Computed values

hydroxylated monoclinic HfO2(-111) slab carrying 2.3 terminal OH groups, 2.3 bridging OH groups and 2.3 H2O molecules per square nanometer of surface, surface Hf atom (bonded to 6 O, and to O of the adsorbate; 1.9 Å below the adsorbate-free surface's top heavy atom) beside reacted acetic acid (split into C2H3O2 (on Hf) and H (on O)), coverage 0.76 per nm² by HSE06 ΔSCF on r²SCAN+rVV10 geometries (remark: its lab check passed, but had no case like this; other products may be lower; less sure for a transition metal in a compound) -> Hf 4f7/2 relative binding energy (substrate line set to zero) 0.20 eV